Calculated properties

Compound, Space group, Method, Result
Na₆Li₅Cu₃SnTe₉, C222₁, HSEsol, calculated density 4.55 g/cm3; E_hull (compound itself excluded from the hull) 39 meV/atom
NbV₃Cr₄Al₄, P3̄m1, PBEsol, calculated density 5.70 g/cm3; E_hull (compound itself excluded from the hull) 194 meV/atom; N(E_F) 0.78 per eV per atom
PaSc₃OsPt₃Sb₄, R3m, r2SCAN, calculated density 10.14 g/cm3; E_hull (compound itself excluded from the hull) 62 meV/atom; atomisation energy per atom 5.52 eV per atom
CsLaGe, Pnma, r2SCAN, calculated density 5.20 g/cm3; atomisation energy per atom 3.27 eV per atom
SrY₂Te₄, Pnma, r2SCAN+rVV10, calculated density 5.40 g/cm3; E_hull (compound itself excluded from the hull) -3 meV/atom; atomisation energy per atom 4.74 eV per atom
Fe₂OCl₄, C2/m, r2SCAN+U+rVV10, calculated density 2.98 g/cm3; E_hull (compound itself excluded from the hull) 79 meV/atom
Sn₂WO₄, Pnc2, r2SCAN+rVV10, calculated density 7.33 g/cm3; E_hull (compound itself excluded from the hull) 35 meV/atom; atomisation energy per atom 5.56 eV per atom; N(E_F) 0.11 per eV per atom
Ti₂SiO₆, Pnma, r2SCAN+rVV10, calculated density 3.77 g/cm3; E_hull (compound itself excluded from the hull) 66 meV/atom; atomisation energy per atom 6.73 eV per atom